First-principles data

Calculations on the (010) surface plane of holmium nickel boride (HoNi2B2) [C2/c, No. 15] (spin polarization neglected) with r2SCAN yield a surface energy γ of 2.17 J/m².